DFT results

An O atom (bonded to 1 In, 1 Ga and 1 Zn; 3.84 Å from the defect) at an O vacancy (charge 0; the missing O was bonded to 2 In and 1 Ga; nearest metals In at 1.7 Å, In at 1.8 Å, Ga at 2.2 Å, Ga at 2.9 Å and In at 3.4 Å) in underdense amorphous InGaZnO4 of density 5.24 g/cm³ was studied in DFT-r2SCAN (remark: not checked against measurements; a learned potential made the glass; with the core hole its sign may differ), where its initial-state O 1s core-level shift (CLS) from the mean O binding energy in the defect-free film equals 0.43 eV and its defect-induced initial-state shift in the O 1s binding energy of the same atom equals 0.56 eV.